Task: estimate the r2SCANh result for lead yttrium indium oxide (PbY<sub>8</sub>In<sub>7</sub>O<sub>24</sub>) (P-1, triclinic).
Answer: volume 13 Å³/atom